Simulation summary

Calculations on a pair made of a fluorine-for-oxygen substitution and a hydrogen interstitial (F_O–H_i) in HfO2 (Pca21) (charge -1, spin 1/2, on the O site with 3 Hf at a mean 2.10 Å, about C1 symmetry, nucleus: Hf with 7 O at 2.03 to 2.26 Å, 5.88 Å from the atom with the most spin) with DFT-HSE06 (remark: hardly checked against measurements for such a metal; this charge is never the stable one; the electron may be partly the host's own; the orbital term is left out, and may be large; the isotropic part lacks core polarization) yield a Hf-177 isotropic HFCC of 23.3 MHz and a ¹⁷⁷Hf anisotropic hyperfine parameter b (A∥ = a + 2b) of 0.43 MHz.

With PBEsol on HSE06 geometries, we obtain for a pair made of a lanthanum-for-hafnium substitution and an yttrium-for-zirconium substitution (LaHf–YZr) in ordered Hf0.5Zr0.5O2 (Pc) (polar orthorhombic phase, Hf and Zr in alternate (001) planes, charge -1, spin 1/2, about C1 symmetry, nucleus: Hf with 7 O at 2.07 to 2.20 Å, 2.13 Å from the atom with the most spin) (remark: this charge is never the stable one; the defect's images may have set the spin's place; the isotropic part lacks core polarization) a Hf-177 isotropic HFCC of -13.1 MHz and a ¹⁷⁷Hf anisotropic hyperfine parameter b (A∥ = a + 2b) of -0.34 MHz.

Calculations on a pair made of a hafnium-for-aluminum substitution and a scandium-for-aluminum substitution (HfAl–ScAl) in wurtzite AlN (P63mc) (charge -1, spin 1, about Cs symmetry, nucleus: Hf with 5 N at 2.05 to 2.79 Å, part of the defect and with the most spin) with PBEsol on HSE06 geometries (remark: hardly checked against measurements for such a metal; the orbital term is left out, and may be large; the isotropic part lacks core polarization) yield a Hf-177 isotropic HFCC of 50.1 MHz and a ¹⁷⁷Hf anisotropic hyperfine parameter b (A∥ = a + 2b) of 6.06 MHz.

With PBEsol on HSE06 geometries, we obtain for Al on Si's site next to Al on Si's site in HfSiO4 (I41/amd) (charge -1, spin 1/2, about Cs symmetry, nucleus: Hf with 8 O at 2.09 to 2.33 Å, 2.33 Å from the atom with the most spin) (remark: this charge is never the stable one; the isotropic part lacks core polarization) a Hf-177 isotropic HFCC of -7.56 MHz and a ¹⁷⁷Hf anisotropic hyperfine parameter b (A∥ = a + 2b) of -0.34 MHz.

With DD-PBE0 on HSE06 geometries, we obtain for a pair made of a germanium-for-aluminum substitution and a hafnium-for-aluminum substitution (GeAl–HfAl) in corundum (Al2O3) (charge -1, spin 1/2, about C3 symmetry, nucleus: Hf with 6 O at 2.00 to 2.17 Å, part of the defect, 2.7 Å from the atom with the most spin) (remark: the isotropic part lacks core polarization) a Hf-177 isotropic HFCC of 73.2 MHz and a ¹⁷⁷Hf anisotropic hyperfine parameter b (A∥ = a + 2b) of 5.20 MHz.